compound  symmetry  case  theory  remark  Fermi contact term for ⁶⁹Ga [MHz]  ⁶⁹Ga anisotropic hyperfine parameter b (A∥ = a + 2b) [MHz]
wurtzite GaN  P6₃mc  As substituting for N complexed with Zn substituting for Ga, charge 0, spin 1/2, about Cs symmetry, nucleus: Ga with 3 N at 1.92 to 1.93 Å and 1 As at 2.29 Å, 2.29 Å from the atom with the most spin  DD-PBE0 on HSE06 geometries  the isotropic part lacks core polarization  -40.1  3.42